Computed values

With r2SCAN+rVV10, we obtain for Sb2O2(CO3) (space group Cm) a nearest neighbours (C–O) of 1.25 Å and a nearest neighbours (Sb–O) of 1.94 Å.
With r²SCAN, we obtain for Mn4Co3 (space group R-3) a bulk modulus of 170 GPa.